First-principles data

1. theta-Al2O3 (space group C2/m), Mg on Al's site next to Mg on Al's site, in its lowest form at each charge: r²SCAN (remark: the supercell may bias an open shell's anisotropy; not checked against measurements) P_min (q = +1, EF at VBM), lowest principal value of the elastic dipole tensor Pij (P > 0 for expansion) 10.3 eV, intermediate principal value of the elastic dipole tensor (positive = expansive) for charge state +1, Fermi level at the VBM 15.1 eV, largest principal elastic dipole component, q = +1, Fermi level referenced to and set at the VBM (positive sign for lattice dilation) 17.0 eV
2. gaseous RhO(C2H4)2(acac), acac: acetylacetonate: ωB97M-V//ωB97X-D3(BJ) spin multiplicity M of the ground electronic state 3
3. amorphous mixed oxide of indium, gallium and zinc in the atomic proportions 2:1:3, O atom (neighbours Zn at 1.95 Å (which has 4 O), Zn at 2.02 Å (5 O), Zn at 2.11 Å (5 O), In at 2.19 Å (5 O)), defect-free, melt-quenched sample 2, broadened by 1 eV, energy scale aligned to the experimental peak of ZnO: r2SCAN with a full core hole (remark: such values missed their lab check; a learned potential made the glass) oxygen K-edge XAS onset (0.25 Mb cross-section threshold) 531.94 eV, centroid energy of the O K-edge absorption spectrum between 528 and 548 eV 538.58 eV, oxygen K-edge absorption peak energy (1st of 2 peaks) 534.7 eV, O K-edge XAS peak position (peak 2 of 2) 546.8 eV
4. Cu (space group Fm-3m), randomly placed Mg atoms on Cu sites, 5.8 per 100 lattice sites: PBEsol typical spacing from one magnesium atom to the closest other magnesium atom 3.27 Å, typical nearest-neighbor distance from Mg to Cu 2.55 Å, typical spacing from one copper atom to the closest other copper atom 2.49 Å
5. gaseous YCl2(OtBu), name: (tert-butoxo)dichloroyttrium: ωB97M-V//ωB97X-D3(BJ) energy of the optimised cation relative to the vertically ionised molecule -0.78 eV, change in anion energy upon geometry optimization from the neutral structure -0.14 eV
6. non-crystalline In-Zn oxide of metal composition In:Zn = 1:2, Zn atom (bonded to 3 O and 1 H; to 4 O without the defect; 1.88 Å from the defect) at interstitial H (charge -1; as H on metal; nearest metals Zn at 1.6 Å, Zn at 1.9 Å, In at 2.2 Å, Zn at 3.0 Å and In at 3.4 Å): LAK on r2SCAN geometries (remark: such values missed their lab check; a learned potential made the glass; usually not the lowest form at this charge) zinc-67 quadrupolar coupling C_Q 30.8 MHz
7. reaction Rh(acac)(cod)* → Rh(acac)* + cod* on Rh(211) precovered with 4.5 Si per nm², 1.78 nm² cell, acac: acetylacetonate, cod: 1,5-cyclooctadiene: r2SCAN+rVV10//rev-vdW-DF2 (remark: the same calculation in rev-vdW-DF2 missed its lab check on clean surfaces' barriers; DFT didn't follow the whole path; the slab's lower magnetic state isn't used) transition-state energy relative to the adsorbed reactant 1.18 eV, TS energy vs. gas-phase reactant -2.84 eV
8. β-Si3N4(0001) (OH: 6.0 nm⁻², NH: 6.0 nm⁻²), band of the Si-O stretch of OH bonded to Si (3 modes per cell) at the reacting site after the step O-H* + Hf(NMe2)4 → O-Hf(NMe2)3* + HNMe2, simulation cell of 1.5 nm²: PBEsol (remark: the product may have lower forms) mean length of the bonds involved in the stretch 1.641 Å